Simulation summary

| compound | space group | case | measured | theory | remark | result |
|---|---|---|---|---|---|---|
| strontium hydride (SrH2) | - | (001) slab, ~14 Å thick, outermost H replaced by Cl | - | PBE+D3(BJ) | - | calculated VBM–CBM gap 3.25 eV |
| trigonal selenium | - | Bi_Se, 1-in-27 replacement | - | PBEsol | doubtful | substitution energy E_sub -0.11 eV |
| HfNbCN | P3m1 | neutral C vacancy, 36-atom cell, from the pure elements | - | SevenNet-0 (machine-learned potential) | - | E_form 1.10 eV |
| tetragonal In2SbAs | P-4m2 | - | - | PBE | - | excess enthalpy over a mechanical mixture of F-43m InAs and F-43m InSb 20.90 meV atom⁻¹ |
| Sb4Se3Te3 | P-1 | Sn substituting for Sb (next to 2 Se and 4 Te), 1 in 12 | - | PBE+D3(BJ) | - | a-axis length 4.153 Å; cell length b 7.111 Å; c-axis length 10.14 Å; average nearest-neighbor distance at the 6-coordinate dopant site 3.011 Å; relative change in mean atomic volume -0.712 % |
| orthorhombic NbWS4 | Pmma | 2D slab, 2-layer | - | PBEsol | - | electronic density of states near the Fermi level (within about 0.2 eV) 0.459 states/eV per atom |
| 2H-tungsten disulfide | - | vanadium incorporated on the tungsten sublattice, 1-in-8 replacement | - | r²SCAN+D3(BJ) | - | a-axis length 3.176 Å; c-axis length 12.20 Å; average nearest-neighbor distance at the 6-coordinate dopant site 2.353 Å; relative change in mean atomic volume -1.104 % |
| In2NP | Pmc21 | - | - | PBE | - | calculated VBM–CBM gap 0.00 eV |
| monoclinic YScIn2N4 | C2/m | (010) slab, film thickness 6.7 Å | - | MACE-MPA-0+D3(BJ) (machine-learned potential) | - | γ_surf 2.04 J m-2 |
| monoclinic SnPtS2Se2 | C2/m | 2D slab, 2-layer | - | HSE06@PBE | - | electron affinity (EA) 4.68 eV |
| orthorhombic Mg2Zn3O5 | Imm2 | N_O (site 3 of 3), dopant: N, 10% | Zn0.6Mg0.4O (alloy, wurtzite, P63mc): optical gap = 4.35 eV (film, 298 K, direct-gap plot, excitonic edge, barrier layer, optical transmittance) | PBE | doubtful | calculated largest gap near EF 1.115 eV |
| tetragonal Ta2NbC3 | I4/mmm | (001) slab, film thickness 13.3 Å | - | PBEsol | - | electronic density of states near the Fermi level (within about 0.2 eV) 0.299 states/eV per atom |
| MnNiAs | F-43m | (110) surface, 4.0 Å film | - | PBE | - | average nearest-neighbour interatomic distance 2.363 Å; film thickness (nucleus to nucleus) 1.966 Å; smallest interatomic separation 2.353 Å |
| orthorhombic Pt2GeSi | Pmn21 | (100) slab, film thickness 5.4 Å | - | PBEsol+SOC | - | vacuum work function 4.75 eV |
| γ-indium monoselenide | R3m | 2D slab, 2-layer | - | PBE+D3(BJ) | - | average nearest-neighbour interatomic distance 2.662 Å; distance between the outermost atomic planes 13.70 Å; mean interlayer spacing ⟨d⟩ 8.321 Å |
| θ-tantalum nitride | - | (11-20) slab, film thickness 5.9 Å | - | PBEsol | - | electronic density of states near the Fermi level (within about 0.2 eV) 0.562 states/eV per atom |
| rhombohedral In2SeS | R3m | - | - | PBE+D3(BJ) | - | compression modulus 28 GPa |
| monoclinic Cd2Hg6SSeTe6 | Pm | - | - | r²SCAN | - | average volume per atom 33.4 Å3/atom |
| orthorhombic MgSiAsP | I212121 | - | - | HSE06@PBE | - | calculated VBM–CBM gap 1.82 eV |
| CdI2-type hafnium disulfide | - | 2D slab, 3-layer | - | MS2 | - | valence band maximum below the vacuum level 6.60 eV |
| oP10-iron tetraboride | - | (010) slab, film thickness 7.9 Å | - | r²SCAN | doubtful | electronic density of states near the Fermi level (within about 0.2 eV) 0.334 states/eV per atom |
| tetragonal bismuth oxytelluride (Bi2O2Te) | I4/mmm | (101) slab, film thickness 7.6 Å | - | PBEsol | - | γ_surf 0.49 J m-2 |
| monoclinic WMo2S6 | Cm | 2D slab, 2-layer | - | PBE+D3(BJ) | - | cleavage energy Ecl 0.56 J m-2 |
| trigonal WMoAl10 | P312 | Zn_Al (site 4 of 5), 1-in-40 replacement | - | SevenNet-0 (machine-learned potential) | - | substitution energy E_sub 0.37 eV |